DFT results

We ran PBEsol + dilute-defect thermodynamics on a ruthenium vacancy defect (VRu) in Ru2Si in Pnma (Wyckoff multiplicity 4, site symmetry .m., lowest-energy configuration found) (remark: the same calculation in r2SCAN missed its lab check on diffusion in compounds) and found that its Arrhenius formation energy at 300 °C at exact stoichiometry is 1.65 eV, its apparent defect formation energy at 300 °C, 0.2 at.% excess Ru is 1.99 eV and its apparent defect formation energy at 300 °C, 0.2 at.% excess Si is 1.30 eV.

We ran r2SCAN + dilute-defect thermodynamics on a silicon vacancy defect (VSi) in RhSi (rhodium silicide) in Pnma (remark: this method missed its lab check on diffusion in compounds) and found that its Arrhenius formation energy at 300 °C at exact stoichiometry is 2.16 eV, its apparent defect formation energy at 300 °C, 0.2 at.% excess Rh is 0.54 eV and its apparent defect formation energy at 300 °C, 0.2 at.% excess Si is 3.65 eV.

We ran PBEsol + dilute-defect thermodynamics on silicon antisite on the molybdenum site paired with molybdenum interstitial in Mo3Si (trimolybdenum silicide) in Pm-3n (lowest-energy configuration found) (remark: not checked against measurements) and found that its Arrhenius formation energy at 300 °C at exact stoichiometry is 6.38 eV, its apparent defect formation energy at 300 °C, 0.2 at.% excess Mo is 7.75 eV and its apparent defect formation energy at 300 °C, 0.2 at.% excess Si is 5.01 eV.

We ran RPBE + dilute-defect thermodynamics on a zirconium vacancy defect (VZr) in Zr4Al3 in P6/mmm (site symmetry 6mm, multiplicity 2) (remark: the same calculation in r2SCAN missed its lab check on diffusion in compounds) and found that its Arrhenius formation energy at 300 °C at exact stoichiometry is 2.04 eV, its apparent defect formation energy at 300 °C, 0.2 at.% excess Al is 1.43 eV and its apparent defect formation energy at 300 °C, 0.2 at.% excess Zr is 2.65 eV.

When Al on Au's site in AuAl2 in Fm-3m is calculated with PBEsol + dilute-defect thermodynamics (remark: not checked against measurements), the Arrhenius formation energy at 300 °C at exact stoichiometry is 1.31 eV, the apparent defect formation energy at 300 °C, 0.2 at.% excess Al is 0.00 eV and the apparent defect formation energy at 300 °C, 0.2 at.% excess Au is 2.67 eV.

We ran r2SCAN + dilute-defect thermodynamics on a tungsten vacancy defect (VW) in W5Si3 (pentatungsten trisilicide) in I4/mcm (Wyckoff site with 4 equivalent positions per conventional cell, point symmetry -42m) (remark: this method missed its lab check on diffusion in compounds) and found that its Arrhenius formation energy at 300 °C at exact stoichiometry is 0.50 eV, its apparent defect formation energy at 300 °C, 0.2 at.% excess Si is 0.00 eV and its apparent defect formation energy at 300 °C, 0.2 at.% excess W is 0.68 eV.

We ran PBEsol + dilute-defect thermodynamics on an aluminum vacancy defect (Va_Al) in Al3V (vanadium trialuminide) in I4/mmm (Al3Ti-type (D0_22) structure, site symmetry -4m2, multiplicity 4) (remark: the same calculation in r2SCAN missed its lab check on diffusion in compounds) and found that its Arrhenius formation energy at 300 °C at exact stoichiometry is 2.02 eV, its apparent defect formation energy at 300 °C, 0.2 at.% excess Al is 2.45 eV and its apparent defect formation energy at 300 °C, 0.2 at.% excess V is 1.71 eV.

We ran PBEsol + dilute-defect thermodynamics on a hafnium vacancy defect (VHf) in HfSi2 (hafnium disilicide) in Cmcm (remark: the same calculation in r2SCAN missed its lab check on diffusion in compounds) and found that its Arrhenius formation energy at 300 °C at exact stoichiometry is 0.83 eV, its apparent defect formation energy at 300 °C, 0.2 at.% excess Hf is 2.48 eV and its apparent defect formation energy at 300 °C, 0.2 at.% excess Si is 0.00 eV.

When Al on Li's site in Al3Li in Pm-3m is calculated with PBEsol + dilute-defect thermodynamics (remark: not checked against measurements), the Arrhenius formation energy at 300 °C at exact stoichiometry is 0.25 eV, the apparent defect formation energy at 300 °C, 0.2 at.% excess Al is 0.19 eV and the apparent defect formation energy at 300 °C, 0.2 at.% excess Li is 0.31 eV.

When a nickel antisite on the silicon site (NiSi) in NiSi2 (nickel disilicide) in Fm-3m is calculated with r2SCAN + dilute-defect thermodynamics (remark: not checked against measurements; which defect holds an off-stoichiometry is unsure), the Arrhenius formation energy at 300 °C at exact stoichiometry is 1.33 eV, the apparent defect formation energy at 300 °C, 0.2 at.% excess Ni is -0.02 eV and the apparent defect formation energy at 300 °C, 0.2 at.% excess Si is 2.21 eV.

We ran r2SCAN + dilute-defect thermodynamics on an osmium self-interstitial (Os_i) in OsSi (osmium monosilicide) in Pm-3m (near-⟨01-1⟩ Os-Os split interstitial on the Os site) (remark: not checked against measurements; uses lower magnetic states in which it wasn't relaxed) and found that its Arrhenius formation energy at 300 °C at exact stoichiometry is 8.95 eV, its apparent defect formation energy at 300 °C, 0.2 at.% excess Os is 8.06 eV and its apparent defect formation energy at 300 °C, 0.2 at.% excess Si is 9.84 eV.

We ran r2SCAN + dilute-defect thermodynamics on a silicon vacancy defect (VSi) in CaSi2 (calcium disilicide) in R-3m (site of multiplicity 6 and symmetry 3m, lowest such form found) (remark: this method missed its lab check on diffusion in compounds) and found that its Arrhenius formation energy at 300 °C at exact stoichiometry is 0.99 eV, its apparent defect formation energy at 300 °C, 0.2 at.% excess Ca is 0.00 eV and its apparent defect formation energy at 300 °C, 0.2 at.% excess Si is 1.48 eV.

We ran PBEsol + dilute-defect thermodynamics on a niobium vacancy defect (VNb) in NbSi2 (niobium disilicide) in P6_222 (remark: the same calculation in r2SCAN missed its lab check on diffusion in compounds) and found that its Arrhenius formation energy at 300 °C at exact stoichiometry is 2.50 eV, its apparent defect formation energy at 300 °C, 0.2 at.% excess Nb is 4.74 eV and its apparent defect formation energy at 300 °C, 0.2 at.% excess Si is 0.35 eV.

We ran PBEsol + dilute-defect thermodynamics on interstitial Ti in TiSi in Pnma (Ti-Ti dumbbell on Ti's site, lowest such form found) (remark: not checked against measurements) and found that its Arrhenius formation energy at 300 °C at exact stoichiometry is 5.83 eV, its apparent defect formation energy at 300 °C, 0.2 at.% excess Si is 7.51 eV and its apparent defect formation energy at 300 °C, 0.2 at.% excess Ti is 4.16 eV.

We ran PBEsol + dilute-defect thermodynamics on Ir on Al's site in IrAl in Pm-3m (remark: not checked against measurements; pairs of vacancies form at almost no cost in this crystal) and found that its Arrhenius formation energy at 300 °C at exact stoichiometry is 2.72 eV, its apparent defect formation energy at 300 °C, 0.2 at.% excess Al is 2.94 eV and its apparent defect formation energy at 300 °C, 0.2 at.% excess Ir is 2.50 eV.

When a silicon vacancy defect (VSi) in Rh2Si in Pnma is calculated with RPBE + dilute-defect thermodynamics (remark: the same calculation in r2SCAN missed its lab check on diffusion in compounds), the Arrhenius formation energy at 300 °C at exact stoichiometry is 1.35 eV, the apparent defect formation energy at 300 °C, 0.2 at.% excess Rh is 0.46 eV and the apparent defect formation energy at 300 °C, 0.2 at.% excess Si is 3.04 eV.

We ran PBEsol + dilute-defect thermodynamics on a copper vacancy defect (VCu) in Cu2Al3 in P-3m1 (remark: the same calculation in r2SCAN missed its lab check on diffusion in compounds) and found that its Arrhenius formation energy at 300 °C at exact stoichiometry is 0.22 eV, its apparent defect formation energy at 300 °C, 0.2 at.% excess Al is 0.19 eV and its apparent defect formation energy at 300 °C, 0.2 at.% excess Cu is 0.25 eV.

We ran r2SCAN + dilute-defect thermodynamics on a copper vacancy defect (VCu) in CuAl in C2/m (Wyckoff multiplicity 2, site symmetry 2/m, β = 125°) (remark: this method missed its lab check on diffusion in compounds) and found that its Arrhenius formation energy at 300 °C at exact stoichiometry is 0.75 eV, its apparent defect formation energy at 300 °C, 0.2 at.% excess Al is 0.48 eV and its apparent defect formation energy at 300 °C, 0.2 at.% excess Cu is 0.96 eV.

We ran r2SCAN + dilute-defect thermodynamics on yttrium antisite on the aluminum site paired with aluminum interstitial in Al3Y in P6_3/mmc (lowest-energy configuration found) (remark: not checked against measurements) and found that its Arrhenius formation energy at 300 °C at exact stoichiometry is 5.63 eV, its apparent defect formation energy at 300 °C, 0.2 at.% excess Al is 6.85 eV and its apparent defect formation energy at 300 °C, 0.2 at.% excess Y is 3.40 eV.

We ran PBEsol + dilute-defect thermodynamics on yttrium antisite on the aluminum site paired with aluminum interstitial in Al2Y in Fd-3m (lowest-energy configuration found) (remark: not checked against measurements) and found that its Arrhenius formation energy at 300 °C at exact stoichiometry is 4.60 eV, its apparent defect formation energy at 300 °C, 0.2 at.% excess Al is 5.74 eV and its apparent defect formation energy at 300 °C, 0.2 at.% excess Y is 3.46 eV.

We ran RPBE + dilute-defect thermodynamics on a lanthanum vacancy defect (VLa) in LaSi2 (lanthanum disilicide) in I4_1/amd (remark: the same calculation in r2SCAN missed its lab check on diffusion in compounds) and found that its Arrhenius formation energy at 300 °C at exact stoichiometry is 0.72 eV, its apparent defect formation energy at 300 °C, 0.2 at.% excess La is 2.16 eV and its apparent defect formation energy at 300 °C, 0.2 at.% excess Si is -0.05 eV.

We ran PBEsol + dilute-defect thermodynamics on an aluminum antisite on the palladium site (AlPd) in Pd2Al3 in P-3m1 (remark: not checked against measurements) and found that its Arrhenius formation energy at 300 °C at exact stoichiometry is 0.52 eV, its apparent defect formation energy at 300 °C, 0.2 at.% excess Al is -0.11 eV and its apparent defect formation energy at 300 °C, 0.2 at.% excess Pd is 1.30 eV.

When an aluminum vacancy defect (VAl) in Ni2Al3 in P-3m1 (site symmetry -3m., multiplicity 1) is calculated with PBEsol + dilute-defect thermodynamics (remark: the same calculation in r2SCAN missed its lab check on diffusion in compounds), the Arrhenius formation energy at 300 °C at exact stoichiometry is 2.99 eV, the apparent defect formation energy at 300 °C, 0.2 at.% excess Al is 3.20 eV and the apparent defect formation energy at 300 °C, 0.2 at.% excess Ni is 2.64 eV.

We ran RPBE + dilute-defect thermodynamics on an aluminum self-interstitial (Al_i) in Re2Al in I4/mmm (non-split, open-site interstitial, lowest E_f of those found) (remark: not checked against measurements) and found that its Arrhenius formation energy at 300 °C at exact stoichiometry is 7.04 eV, its apparent defect formation energy at 300 °C, 0.2 at.% excess Al is 6.16 eV and its apparent defect formation energy at 300 °C, 0.2 at.% excess Re is 7.93 eV.

When a scandium antisite on the silicon site (ScSi) in ScSi (scandium monosilicide) in Cmcm is calculated with r2SCAN + dilute-defect thermodynamics (remark: not checked against measurements), the Arrhenius formation energy at 300 °C at exact stoichiometry is 4.17 eV, the apparent defect formation energy at 300 °C, 0.2 at.% excess Sc is -0.06 eV and the apparent defect formation energy at 300 °C, 0.2 at.% excess Si is 7.16 eV.

We ran PBEsol + dilute-defect thermodynamics on an aluminum vacancy defect (VAl) in Al4Ca in I4/mmm (4-fold site with point symmetry -4m2) (remark: the same calculation in r2SCAN missed its lab check on diffusion in compounds) and found that its Arrhenius formation energy at 300 °C at exact stoichiometry is 0.50 eV, its apparent defect formation energy at 300 °C, 0.2 at.% excess Al is 0.60 eV and its apparent defect formation energy at 300 °C, 0.2 at.% excess Ca is -0.01 eV.

When interstitial Al in ScAl in Pm-3m (Al-Al dumbbell on Al's site, oriented about ⟨1-10⟩) is calculated with RPBE + dilute-defect thermodynamics (remark: not checked against measurements), the Arrhenius formation energy at 300 °C at exact stoichiometry is 2.93 eV, the apparent defect formation energy at 300 °C, 0.2 at.% excess Al is 2.41 eV and the apparent defect formation energy at 300 °C, 0.2 at.% excess Sc is 3.28 eV.

When an aluminum vacancy defect (VAl) in PtAl in P2_13 is calculated with PBEsol + dilute-defect thermodynamics (remark: the same calculation in r2SCAN missed its lab check on diffusion in compounds), the Arrhenius formation energy at 300 °C at exact stoichiometry is 1.83 eV, the apparent defect formation energy at 300 °C, 0.2 at.% excess Al is 2.97 eV and the apparent defect formation energy at 300 °C, 0.2 at.% excess Pt is 1.05 eV.

When Al on Cu's site paired with interstitial Cu in Cu3Al in Pmmn (lowest such form found, with the a axis shorter than b) is calculated with r2SCAN + dilute-defect thermodynamics (remark: not checked against measurements), the Arrhenius formation energy at 300 °C at exact stoichiometry is 3.46 eV, the apparent defect formation energy at 300 °C, 0.2 at.% excess Al is 3.20 eV and the apparent defect formation energy at 300 °C, 0.2 at.% excess Cu is 3.72 eV.

We ran PBEsol + dilute-defect thermodynamics on a silicon self-interstitial (Si_i) in Ta2Si (ditantalum silicide) in I4/mcm (non-split, open-site interstitial, lowest E_f of those found) (remark: not checked against measurements) and found that its Arrhenius formation energy at 300 °C at exact stoichiometry is 5.15 eV, its apparent defect formation energy at 300 °C, 0.2 at.% excess Si is 3.48 eV and its apparent defect formation energy at 300 °C, 0.2 at.% excess Ta is 7.35 eV.

We ran RPBE + dilute-defect thermodynamics on interstitial Ti in TiSi2 in Fddd (Ti-Si dumbbell on Si's site, lowest such form found, with a the shortest axis and c the longest) (remark: not checked against measurements) and found that its Arrhenius formation energy at 300 °C at exact stoichiometry is 3.80 eV, its apparent defect formation energy at 300 °C, 0.2 at.% excess Si is 5.67 eV and its apparent defect formation energy at 300 °C, 0.2 at.% excess Ti is 2.26 eV.

We ran r2SCAN + dilute-defect thermodynamics on a molybdenum vacancy defect (VMo) in Al5Mo in R-3c (remark: this method missed its lab check on diffusion in compounds) and found that its Arrhenius formation energy at 300 °C at exact stoichiometry is 1.24 eV, its apparent defect formation energy at 300 °C, 0.2 at.% excess Al is 0.47 eV and its apparent defect formation energy at 300 °C, 0.2 at.% excess Mo is 3.23 eV.